Formula  Space group  System  Method  Calculated energy gap [eV]
orthorhombic LiCa5Ag5Sn  Imm2  -  DFT-HSE06  0.00
tetragonal BaNi3Si  P4/nmm  -  DFT-HSE06  0.00
monoclinic FeCoPd4Ni10  C2/m  -0.5% uniaxial strain along [010]  DFT-HSE06  0.00
orthorhombic CaLaIrCo  Amm2  -  vdW-DF-cx  0.00
rhombohedral Sc2NO  R-3m  -  DFT-HSE06  0.00
BaLi2O2  I41/amd  -  DFT-r2SCAN  3.39
monoclinic Sr4Ca2SnGeSe8  C2/m  +1.2% shear strain between [001] and [010]  DFT-r2SCAN  1.94
monoclinic SrN6  P21/m  +1.5% uniaxial strain along [100]  DFT-HSE06  5.19
CrGa  Pm-3m  -1.6% uniaxial strain along [111]  MS0  0.00
rhombohedral PtNiF2  R-3m  +1.2% biaxial strain in the (0001) plane  DFT (LDA)  0.00
rhombohedral Pb3CdSnTe5  R3m  +0.8% biaxial strain in the (0001) plane  DFT-HSE06  0.82
tetragonal MgGa6Al  P4/mmm  at 7.5 GPa  DFT-r2SCAN  0.00